First-principles data

Compound, Symmetry, Theory, Remark, Mixing energy relative to Hg3Zn3Se4Te2 and Hg3Zn3S4Te2 in the Cm structure [meV per atom]
Hg3Zn3Se2S2Te2, Cm, HSE06, doubtful: it includes the strain energy of another functional's geometry, -6.225